| compound | space group | functional | remark | result |
|---|---|---|---|---|
| SnHg4Se4Te | No. 160 | r2SCAN | doubtful | density of states within about 0.2 eV of the Fermi level 0.237 states/eV per atom |
| Hf3In | No. 223 | PBEsol | - | density of states within about 0.2 eV of the Fermi level 0.861 states/eV per atom; shear modulus (Hill average) 61.35 GPa; Young's modulus (Hill average) 156.5 GPa; elastic constant C11 236.5 GPa; elastic constant C12 55.69 GPa; elastic constant C44 47.11 GPa |